tantalum tungsten vanadium sulfide Ta2WVS8 (P3m1, #156) by PBEsol+DMFT => largest long-lived d-shell local moment in the paramagnetic state 0.565 Bohr magnetons, maximum instantaneous local moment of a d shell 1.834 Bohr magnetons, m*/m_band 1.232